Simulation summary

formula	theory	remark	result
cubic BN (110)/Ge (111) junction, coincidence cell 3	r²SCAN+rVV10 with HSE06 band edges	-	valence offset (film less substrate) -2.82 eV; conduction offset (film less substrate) 2.30 eV
I4/mmm CaO2(001) on Fm-3m CaO(100)	r²SCAN+rVV10 with HSE06 band edges	-	valence offset (film less substrate) 0.109 eV
Ba3P14 (010)/ScN (100) junction	r²SCAN+rVV10 with HSE06 band edges	-	valence offset (film less substrate) -0.892 eV; conduction offset (film less substrate) 0.620 eV
Ca4P2O (001)/Rb2P3 (011) junction	r²SCAN+rVV10 with HSE06 band edges	-	valence offset (film less substrate) -0.618 eV; conduction offset (film less substrate) 0.0611 eV
P63/mmc BaAgP(0001) on I4/mmm Sm2O2Te(103)	r²SCAN+rVV10 with HSE06 band edges	4f levels left out	valence offset (film less substrate) 1.92 eV; conduction offset (film less substrate) 0.631 eV
cubic SrZrO3 (110)/MgF2 (110) junction, coincidence cell 3	r²SCAN+rVV10 with HSE06 band edges	-	valence offset (film less substrate) 3.08 eV; conduction offset (film less substrate) -1.70 eV
InVO4 (112)/TlI (010) junction	r²SCAN+rVV10 with HSE06 band edges	-	valence offset (film less substrate) -2.42 eV; conduction offset (film less substrate) -0.0186 eV
CuRhO2 (10-14)/SrTiO3 (110) junction	r²SCAN+rVV10 with HSE06 band edges	-	valence offset (film less substrate) 1.48 eV; conduction offset (film less substrate) 0.434 eV
P63/mmc YSF(0001) on P63/mmc LaSeF(0001), fit 3	r²SCAN+rVV10 with HSE06 band edges	-	valence offset (film less substrate) 0.0787 eV; conduction offset (film less substrate) 1.16 eV
BaSiO3 (001)/rhombohedral GeTe (11-20) junction	r²SCAN+rVV10 with HSE06 band edges	-	valence offset (film less substrate) -3.39 eV; conduction offset (film less substrate) 2.37 eV
Bi2O2Te (103)/tetragonal BaTiO3 (210) junction	r²SCAN+rVV10 with HSE06 band edges	-	valence offset (film less substrate) 2.25 eV; conduction offset (film less substrate) -0.832 eV
KNdTe2 (10-14)/AlTaO4 (010) junction	r²SCAN+rVV10 with HSE06 band edges	4f levels left out	valence offset (film less substrate) 2.98 eV; conduction offset (film less substrate) -0.415 eV
InGaO3 (10-10)/KHoS2 (0001) junction	r²SCAN+rVV10 with HSE06 band edges	4f levels left out	valence offset (film less substrate) -2.73 eV; conduction offset (film less substrate) -2.61 eV
Ga2AsP (001) [zincblende (100)]/CdCN2 (01-12) junction	r²SCAN+rVV10 with HSE06 band edges	-	valence offset (film less substrate) 1.57 eV; conduction offset (film less substrate) -0.270 eV
I4/mcm CsN3(100) on C2/c BiVO4(11-1)	r²SCAN+rVV10 with HSE06 band edges	-	valence offset (film less substrate) 0.104 eV; conduction offset (film less substrate) 2.37 eV
F-43m AlP(110) on P-3m1 BaMg2As2(0001)	r²SCAN+rVV10 with HSE06 band edges	-	valence offset (film less substrate) -0.556 eV; conduction offset (film less substrate) 0.136 eV
P63mc InN(11-20) on Fd-3m Ge(110), fit 3	r²SCAN+rVV10 with HSE06 band edges	-	valence offset (film less substrate) -1.28 eV; conduction offset (film less substrate) -1.27 eV
SrTiO3 (110)/Rb2SnCl6 (110) junction	r²SCAN+rVV10 with HSE06 band edges	-	valence offset (film less substrate) 2.03 eV; conduction offset (film less substrate) 1.59 eV
CaTiO3 (001)/LaFeO3 (100) junction	r²SCAN+rVV10 with HSE06 band edges	-	valence offset (film less substrate) -1.03 eV; conduction offset (film less substrate) -0.766 eV
AlF3 (10-11)/LiNbO2 (0001) junction	r²SCAN+rVV10 with HSE06 band edges	-	valence offset (film less substrate) -8.47 eV; conduction offset (film less substrate) -0.0788 eV
K3Sb (0001)/MoSe2 (0001) junction	r²SCAN+rVV10 with HSE06 band edges	-	valence offset (film less substrate) 1.00 eV; conduction offset (film less substrate) 0.471 eV
Bi2Ti4O11 (201)/CaF2 (111) junction	r²SCAN+rVV10 with HSE06 band edges	-	valence offset (film less substrate) 2.47 eV; conduction offset (film less substrate) -3.46 eV
MgTe (10-10)/SnO2 (100) junction	r²SCAN+rVV10 with HSE06 band edges	-	valence offset (film less substrate) 2.83 eV; conduction offset (film less substrate) 3.09 eV
P42/nmc ZrO2(100) on P4/nmm CaHBr(001)	r²SCAN+rVV10 with HSE06 band edges	-	valence offset (film less substrate) 0.290 eV; conduction offset (film less substrate) 0.828 eV
Na3OCl (100)/InGaSb2 (001) [zincblende (100)] junction	r²SCAN+rVV10 with HSE06 band edges	-	valence offset (film less substrate) -2.33 eV; conduction offset (film less substrate) 1.22 eV
I4/mmm Ca4Sb2O(001) on P3221 SiO2(01-11)	r²SCAN+rVV10 with HSE06 band edges	-	valence offset (film less substrate) 4.76 eV; conduction offset (film less substrate) -1.74 eV
AlF3 (01-12)/Ca3SnO (100) junction, coincidence cell 2	r²SCAN+rVV10 with HSE06 band edges	-	valence offset (film less substrate) -9.44 eV; conduction offset (film less substrate) 1.07 eV
cubic CdSe (100)/PbSe (100) junction, coincidence cell 2	r²SCAN+rVV10 with HSE06 band edges	-	valence offset (film less substrate) -0.944 eV; conduction offset (film less substrate) 0.136 eV
SrAgP (10-10)/AlInP2 (100) [zincblende (110)] junction	r²SCAN+rVV10 with HSE06 band edges	-	valence offset (film less substrate) 1.18 eV; conduction offset (film less substrate) -0.0618 eV
InP (100)/Te (10-10) junction	r²SCAN+rVV10 with HSE06 band edges	-	valence offset (film less substrate) -1.30 eV; conduction offset (film less substrate) -0.325 eV
GeF2 (101)/BaTiF6 (11-20) junction	r²SCAN+rVV10 with HSE06 band edges	-	valence offset (film less substrate) 3.12 eV; conduction offset (film less substrate) 1.62 eV
CsO (011)/MgS (100) junction	r²SCAN+rVV10 with HSE06 band edges	-	valence offset (film less substrate) 2.99 eV; conduction offset (film less substrate) 2.39 eV